DFT results

According to DFT-PBE, the (100) surface plane of tetragonal magnesium dihydride (11.3 Å film) has a slab thickness between the outermost nuclei of 11.04 Å and a shortest interatomic contact of 1.881 Å.

At the DFT-PBE level, the (11$\bar{2}$0) surface plane of Cs$_{3}$HBr$_{2}$ [P$\bar{6}$m2, #187] (4.9 Å film) shows a slab thickness between the outermost nuclei of 2.333 Å and a shortest interatomic contact of 2.996 Å.

At the DFT-PBE level, the (11$\bar{2}$0) surface plane of TiMoNH [R3m, #160] (7.4 Å film) shows a slab thickness between the outermost nuclei of 6.006 Å and a shortest interatomic contact of 1.912 Å.

At the DFT-PBEsol level, the (010) surface plane of NaAgH$_{2}$F$_{4}$ [C2/m, #12] (7.0 Å film) shows a slab thickness between the outermost nuclei of 5.380 Å and a shortest interatomic contact of 1.094 Å.

According to DFT-PBE, the (101) surface plane of γ-zirconium monohydride (5.4 Å film) has a slab thickness between the outermost nuclei of 4.386 Å and a shortest interatomic contact of 2.012 Å.

At the DFT-PBEsol level, the (11$\bar{2}$0) surface plane of PTaC$_{2}$ [R3m, #160] (15.2 Å film) shows a slab thickness between the outermost nuclei of 13.81 Å.

According to DFT-PBEsol, the (11$\bar{2}$0) surface plane of silver hydrogen fluoride [R$\bar{3}$m, #166] (5.5 Å film) has a slab thickness between the outermost nuclei of 3.570 Å and a shortest interatomic contact of 1.138 Å.

At the DFT-PBE level, the (111) surface of delta-TiH2 [Fm-3m] (15.3 Å film) shows a slab thickness between the outermost nuclei of 14.53 Å and a shortest interatomic contact of 1.893 Å.

According to DFT-PBEsol, the (10-10) surface of Hf2CH [R-3m] (3.8 Å film) has a slab thickness between the outermost nuclei of 3.602 Å and a shortest interatomic contact of 1.925 Å.

According to DFT-PBEsol, the (010) surface plane of α-HAlO$_{2}$ (5.7 Å film) has a slab thickness between the outermost nuclei of 4.867 Å and a shortest interatomic contact of 1.032 Å.

At the DFT-PBEsol level, the (0001) surface of trigonal Te [P3121] (14.0 Å film) shows a slab thickness between the outermost nuclei of 11.29 Å.

At the DFT-PBE level, the (111) surface plane of copper [Fm$\bar{3}$m, #225] (6.3 Å film) shows a slab thickness between the outermost nuclei of 4.151 Å.